Computed values

When In1 N2 Sn1 Zr4 in No. 187 is calculated with r2SCAN meta-GGA, the number of electrons in occupied 5s states per Sn atom is 1.4, the EF-referenced center of mass of the occupied Sn 5s partial DOS is -7.98 eV, the number of electrons in occupied 5p states per Sn atom is 2.8, the EF-referenced center of mass of the occupied Sn 5p partial DOS is -3.46 eV, the number of electrons in occupied 2p states per N atom is 4.0 and the EF-referenced center of mass of the occupied N 2p partial DOS is -5.47 eV.